Computed values

At the HSE06 on r²SCAN geometries level, tungsten impurity on a silicon site at a pure-edge Lomer dislocation in Si (Fd$\bar{3}$m, #227) (Burgers vector 1/2⟨110⟩, line along ⟨110⟩, glide plane (001), core structure: 5/7 ring, one defect per 15.4 Å of line) (remark: not checked against measurements; the crystal between the cell's cores is strongly sheared) shows a most stable charge state (at the core, Fermi level at mid-gap) of 0.00 e, a most stable charge state (in the bulk, Fermi level at mid-gap) of 0.00 e, a transition level above the bulk valence band (+1/0, at the core) of 0.30 eV, a transition level above the bulk valence band (0/-1, at the core) of 0.84 eV and a transition level above the bulk valence band (0/-1, in the bulk) of 1.11 eV.